Calculated properties

Within r2SCAN, CaScSb2 (space group I4/mmm) is found to have a density of electronic states g(E) within roughly 0.2 eV on either side of the Fermi level of 0.716 states/eV per atom.